DFT results

rhombohedral SrHf(BO3)2 (space group R-3)
functional: r2SCAN+U, at the ground state's structure
estimated depth of Ce³⁺'s 5d level below the conduction band: 1.58 eV

orthorhombic CaLu5Sc5SiO18 (space group Pmc21)
functional: r2SCAN0
net moment: 0.00 μB per atom

cubic Ba2AlTaO6 (space group Fm-3m)
functional: HSE06
volume: 12.6 Å³ per atom

trigonal ordered Ba0.5Sr0.5Mg2N2 (space group P-3m1)
functional: HSE06
theoretical least direct gap: 2.18 eV
theoretical band gap with spin-orbit coupling: 1.95 eV

triclinic Cu9O8(O2) (space group P-1)
functional: r2SCAN+U+rVV10
density: 6.48 g/cm³

orthorhombic Sc8Zr4ReCo2InSi2 (space group Immm)
functional: r²SCAN
density: 5.39 g/cm³
energy above competing phases: 64 meV/atom
cohesive energy: 5.05 eV/atom
states at Fermi level: 0.60 per eV per atom

tetragonal Mg3BN3(110) surface (space group P4/mmm)
functional: r²SCAN
surface energy: 0.82 J/m²

orthorhombic KBaLaSiO5 (space group Ima2)
functional: r2SCAN+U ΔSCF, scaled to measurement
estimated energy of Ce³⁺'s lowest 4f-5d absorption: 2.96 eV

rhombohedral TaV2C2(0001) surface (space group R-3m)
functional: r²SCAN
surface energy: 2.33 J/m²

orthorhombic BiIrSe (space group Pbca)
functional: HSE06
theoretical least direct gap: 1.39 eV

triclinic TiV9O25 (space group P-1)
functional: r2SCAN+U
remark: the magnetic order is undecided
largest atomic moment: 0.73 μB
magnetisation: 0.03 T
lead of parallel spins over the best other order: 0.0 meV per magnetic atom

tetragonal PbVO4 (space group I41/a)
functional: r2SCAN+U
net moment: 0.00 μB per atom

hexagonal ZrBe2 (space group P6/mmm)
functional: r2SCAN+rVV10
energy of formation: -0.18 eV per atom

rhombohedral Ba3Bi2Al2O3 (space group R32)
functional: r²SCAN
bulk modulus: 42 GPa

B20 OsSi
functional: r2SCANh
net moment: 0.00 μB per atom

triclinic Cs11Sb3O13 (space group P-1)
functional: HSE06
theoretical least direct gap: 2.29 eV